At the GGA-PBEsol level, a sheet of Mg4I5Br3 (+1.5% biaxial strain in its plane) shows an energy relative to the unstrained cell of 2.384 meV/atom and a mean in-plane stress, positive in tension of 0.570 N/m.

At the PET-OMat-S (machine-learned potential) level, ZrMo2N3 (P6322) (-1.2% biaxial strain in the (11-20) plane) shows an energy relative to the unstrained cell of 5.058 meV/atom and a mean in-plane stress, positive in tension of -6.339 GPa.

According to BLYP, a 2D form of SSeTi (+2.4% in-plane biaxial strain) has an energy relative to the unstrained cell of 10.24 meV/atom and a mean in-plane stress, positive in tension of 1.781 N/m.

According to GFN1-xTB (tight binding), SSn6 (P-31c) (+1% (0001) biaxial strain) has an energy relative to the unstrained cell of 3.455 meV/atom and a mean in-plane stress, positive in tension of 2.561 GPa.